Simulation summary

Task: estimate the r2SCAN+rVV10 result for r-boron nitride (+1.5% uniaxial strain along [11-20]).
Answer: minimum optical phonon frequency ω_min at the Γ point (imaginary modes negative) 763.8 1/cm

Q: What does DFT-PBEsol give for TiVZn4 intermetallic [P4/mmm, #123]?
A: The minimum optical phonon frequency ω_min at the Γ point (imaginary modes negative) is 100.4 1/cm, the phonon-limited basal-plane resistivity at room temperature is 13.14 μΩ·cm, the ρph(300 K) along c is 26.46 μΩ·cm, the electron-phonon coupling parameter is 0.306 and the electronic mean free path at room temperature is 7.650 nm.

Q: What does PET-OMAD-S (machine-learned potential) give for Al5As2N2Sb [R3m, #160]?
A: The minimum optical phonon frequency ω_min at the Γ point (imaginary modes negative) is 35.52 1/cm.

Task: estimate the DFT-PBEsol result for ZrPtIn intermetallic [P-62m, #189].
Answer: minimum optical phonon frequency ω_min at the Γ point (imaginary modes negative) 70.80 1/cm